Compound & Method & Remark & Result \\
\hline
amorphous ITZO (Sn:Zn:In = 42:32:26) & r2SCAN with HSE06's shift & a learned potential made the glass & index of refraction (n) for 633 nm light 2.085 \\
glassy Al0.7Si0.3O1.65 & DFT (r2SCAN) & a learned potential made the glass & static dielectric constant 9.24 \\
glassy In0.71Ga0.16Zn0.13O1.44 & r2SCAN with HSE06's shift & a learned potential made the glass & index of refraction (n) for 633 nm light 2.119 \\
amorphous Fe60B31Y9 & DFT (r2SCAN) & a learned potential made the glass & mass density (ρ) 6.559 g/cm³; average CN 11.5; avg. bond length 2.486 angstrom; formation energy -0.0540 eV atom⁻¹ \\
amorphous Zn50Al28Mg22 oxide & r2SCAN with HSE06's shift & a learned potential made the glass & index of refraction (n) for 633 nm light 1.827 \\
melt-quenched amorphous Fe0.58Co0.27Nb0.1P0.05 & DFT (r2SCAN) & a learned potential made the glass & mass density (ρ) 7.975 g/cm³; average CN 12.6; avg. bond length 2.604 angstrom; formation energy 0.0361 eV atom⁻¹ \\
glassy Si0.66B0.34O1.83 & DFT (r2SCAN) & a learned potential made the glass & static dielectric constant 3.50 \\
glassy Ge0.25As0.15Te0.6 & r2SCAN with HSE06's shift & a learned potential made the glass; this method failed a lab check: Tauc gap, between like materials & calculated Tauc gap 0.665 eV \\